Computed values

N_O near the a-HfO2/a-InGa3Zn2O8 interface, z = 2.3 Å into a-InGa3Zn2O8 (z = 0 at interface 1), bonding neighbors: 2 Ga, 1 In
functional: r2SCAN
remark: one site in one model; includes a wider rearrangement of the stack; not converged with the cell's size; the same calculation in HSE06 missed its lab check
Hubbard U of the defect level, U_eff, with q = +2 as the middle charge state: -0.27 eV
Hubbard U of the defect level, U_eff, with q = +1 as the middle charge state: 0.07 eV
Hubbard U of the defect level, U_eff, with q = 0 as the middle charge state: 0.34 eV

CF2 adsorbed on Co(0001) precovered with 1 ML H in fcc hollows, adsorbed without dissociation, 1.19/nm²
functional: r²SCAN+rVV10
remark: not checked against measurements; at best metastable, as a reacted form is lower in r2SCAN+rVV10
binding energy to the surface (negative if bound): -1.40 eV

Ge(100)-(2×1)-H with singly H-terminated dimer atoms, reaction Ge-H* + Si2Cl6 → Ge-Si(SiCl3)Cl2* + HCl (ligand exchange on a hydrogen-ended surface; SiCl3 = trichlorosilyl), in-plane supercell area 1.28 nm²
functional: r²SCAN+rVV10
ZPE shift of the forward reaction barrier, from the adsorbed state: -0.08 eV
ZPE correction to the apparent activation barrier, measured from the separated reactants: -0.06 eV
change in the pre-reaction adsorption energy on including ZPE: 0.02 eV
ZPE contribution to the overall reaction energy, with reactants and products both at infinite separation: -0.03 eV

disilicon dinitride oxide in Cmc21, sinoite, axes with c < b < a, shearing (100) in [001], with the rest of the stress tensor relaxed
functional: HSE06 on r²SCAN geometries
remark: the same calculation in r2SCAN missed its lab check
ideal shear strength (estimated at the r2SCAN peak strain): 19.0 GPa